monoclinic Nb<sub>2</sub>MnSe<sub>4</sub> [C2/m, No. 12], ferromagnetic (110) planes stacked antiferromagnetically by DFT-HSE06 => theoretical band-gap energy 0.00 eV
hexagonal Sc<sub>6</sub>PtAl<sub>2</sub> [P-62m, No. 189] by DFT-PBEsol => theoretical band-gap energy 0.00 eV